Q: What does ωB97M-V//r2SCAN+rVV10 with a CCSD(T) cluster correction give for the reaction SiCl2(g) + Cl* → SiCl3* (insertion in a surface bond) at a surface Si atom on Cl-covered Si(001)-2×1, strained by −1.5% in its plane (2.29 nm² cell) (remark: not checked against measurements)?
A: The adsorption energy before reaction (negative if bound) is -0.30 eV and the reaction energy (from the separated reactants to the product) is -1.52 eV.

Q: What does rev-vdW-DF2//r2SCAN+rVV10 give for the reaction C2H2(g) → C2H2* (addition to dangling bonds; one C atom bonds to each site) at an atom of a step's edge and a top atom bonded to it (bare Si and bare C) on otherwise H-covered 4H-SiC(000-1) with bilayer steps (2.62 nm² cell) (remark: not checked against measurements)?
A: The adsorption energy before reaction (negative if bound) is -0.35 eV and the reaction energy (from the separated reactants to the product) is -2.70 eV.

Q: What does r2SCAN+rVV10 give for the reaction Ga(CH3)3(g) → Ga(CH3)2* + CH3* (dissociative adsorption; Ga(CH3)2 goes to the Ge atom and CH3 to the Si atom) at neighbouring atoms of two dimers in one row (bare Si and bare Ge) on Si(001)-(2×1):H surface, apart from the reacting sites (periodic surface cell, 2.36 nm²) (remark: not checked against measurements)?
A: The adsorption energy before reaction (negative if bound) is -0.77 eV and the reaction energy (from the separated reactants to the product) is -2.86 eV.

Q: What does rev-vdW-DF2//r2SCAN+rVV10 give for the reaction In(CH3)3(g) → In(CH3)2* + CH3* (dissociative adsorption; In(CH3)2 goes to the As atom and CH3 to the Ga atom) at two bonded surface atoms (bare Ga and bare As) on clean GaAs(111)A-2×2 (1.66 nm² cell) (remark: not checked against measurements)?
A: The adsorption energy before reaction (negative if bound) is -0.61 eV and the reaction energy (from the separated reactants to the product) is -1.26 eV.